First-principles data

hybrid DFT (HSE06) run on InVCl2F [P4/mmm, no. 123] finished: largest magnitude of the magnetisation integrated over one V-centred atomic sphere = 2.21 μ_B